[RPBE] F diffusion along the fcc Rh Σ3[1-10](112) STGB (remark: the same calculation in r2SCAN missed its lab check): sum of migration energy along [1-10] and any defect formation energy = 0.88 eV, sum of migration energy along [11-1] and any defect formation energy = 2.13 eV, change in diffusion activation energy from bulk to boundary (direction of lowest activation energy) = -1.45 eV, activation energy in the easiest direction minus the bulk value, plus the segregation energy = -2.40 eV
[PBEsol] S diffusion along the Σ7 (21-30)[0001] symmetric tilt grain boundary in hcp Ru (remark: the same calculation in r2SCAN missed its lab check): sum of migration energy along [0001] and any defect formation energy = 1.37 eV